Na6MnTe4 (space group P63mc), ferromagnetic by PBEsol → largest on-site spin moment 4.093 μB